1. carbon (C) (space group Fd-3m, cubic), Os_C defect, charge -1, spin 1/2, about C3v symmetry, nucleus: Os with 12 C at 1.82 to 2.59 Å, part of the defect and with the most spin: HSE (remark: transition-metal guests' couplings missed their lab check; much of the isotropic part may be the PAW potential's error; the PAW potential made test molecules' isotropic parts too large; the orbital term is left out, and may be large; the isotropic part lacks core polarization; in a test radical the isotropic part was over 25% off the all-electron value) osmium-189 hyperfine tensor eigenvalue closest to zero -163 MHz, intermediate-magnitude principal value of the ¹⁸⁹Os hyperfine tensor -163 MHz, principal ¹⁸⁹Os hyperfine coupling constant of largest magnitude 342 MHz